DFT results

SevenNet-0 (machine-learned potential) run on Sr2RuCoO6 (strontium ruthenium cobalt oxide) [#12] finished: Hill-averaged shear modulus GH = 25.87 GPa, modulus of elasticity (Hill average) = 71.94 GPa, Poisson's ratio (Voigt–Reuss–Hill average) = 0.390, isotropic aggregate VP = 5.002 km s⁻¹, polycrystalline shear wave velocity = 2.123 km s⁻¹, ΘD (elastic) = 308.1 K
r²SCANh run on Sb4Se3Te3 [R-3m] finished: calculated energy band gap = 0.31 eV [experiment: Sb2Se1.5Te1.5 (alloy): optical gap = 0.09 eV (optical properties)]
HSE06 run on La6GdSe8 [Fm-3m], -2.4% biaxial strain in the (001) plane finished: net spin moment = 0.49 μB per atom
HSE12s run on YAg2Ga2 [I4/mmm] finished: calculated energy band gap = 0.00 eV
r2SCAN run on Mo3NbSe8 (molybdenum niobium selenide) [#187] (remark: doubtful: it includes the strain energy of another functional's geometry) finished: formation enthalpy = -0.79 eV per atom
SevenNet-0 (machine-learned potential) run on VCo5Cu2 intermetallic [#139] finished: lowest zone-center optical phonon frequency (negative if imaginary) = -27.93 cm-1
SevenNet-0 (machine-learned potential) run on Fe2Cu3Ge (iron copper germanide) [#194] finished: Hill-averaged shear modulus GH = 53.11 GPa, modulus of elasticity (Hill average) = 141.3 GPa, elastic stiffness coefficient c11 = 231.1 GPa, elastic stiffness coefficient c12 = 110.9 GPa, elastic stiffness coefficient c13 = 82.73 GPa, elastic stiffness coefficient c33 = 233.7 GPa
r²SCAN+D3(BJ)-ATM run on SrPtCuGa2 intermetallic [#129], +1% biaxial strain parallel to (001) finished: V/N = 19.2 Å³ per atom
PBEsol run on Hg2MgSTe2 [#119] finished: lowest zone-center optical phonon frequency (negative if imaginary) = 22.48 cm-1
r2SCAN run on La8W2Te4SeS [C2/m] finished: ΘD (elastic) = 209.2 K
rev-vdW-DF2 run on Zr3S2Se2Te2 [#156] finished: mean density of states in a window of roughly ±0.2 eV centred on EF = 0.256 states/eV per atom
PBEsol run on CsHF2 [P63/mmc] finished: formation enthalpy = -2.32 eV per atom [experiment: CsHF2 (I4/mcm): formation enthalpy = -923.8 kJ/mol, or -2.394 eV/atom (single crystal, 298 K)]